DFT results

When HfNiRhZn (I-4m2, tetragonal) is calculated with RPA@r2SCAN, the enthalpy of formation is -0.6 eV per atom.

We ran r2SCAN on Mg2Pb2S7Zn3 (Cm, monoclinic) and found that its enthalpy of formation is -1.0 eV per atom.

When Mn2C (P63/mmc) is calculated with RPA@r2SCAN, the enthalpy of formation is 0.0 eV per atom.

When RbKGe2H6 (Pm) is calculated with PBEsol, the enthalpy of formation is -0.2 eV per atom.